First-principles data

crystal; symmetry; system; method; remark; result
Pt₃SSe₃Te₂; P3m1; -; rev-vdW-DF2; without LO-TO splitting; highest Γ-point phonon frequency 288 cm-1
intermetallic Pt₂CoAl₃; P4/mmm; -; DFT-r2SCAN; -; formation energy -0.82 eV/atom
SiGe; Fmmm; (001) plane strained biaxially by -0.5%; PET-OMAD-S (machine-learned potential); -; "strain energy 0.478 meV per atom; half-trace of the in-plane stress tensor (compression negative) -0.683 GPa"
YSeF; P4/nmm; -; r2SCAN+D3(BJ); -; calculated minimum direct band gap 1.438 eV
TiO2-II; Pbcn; +5.4% shear strain between [001] and [100]; DFT-PBEsol; -; "strain energy 11.13 meV per atom; tangential stress 6.486 GPa"
Hf₆TeSe₃; Amm2; -; DFT-HSE06; doubtful: it includes the strain energy of another functional's geometry; formation energy -0.97 eV/atom
tantalum molybdenum tungsten sulfide Ta₂MoWS₈; P1; -; optB88-vdW; doubtful: it includes the strain energy of another functional's geometry; formation energy -1.15 eV/atom
titanium platinum nickel germanide Ti₂PtNiGe₂; R3m; -; DFT-PBEsol; -; formation energy -0.80 eV/atom